Crystal	Symmetry	System	Theory	Volume [Å³ per atom]
ilmenite-type ZnTiO₃	R3̄, No. 148	ε_biax = +2.4% in the (0001) plane	LDA+U	10.4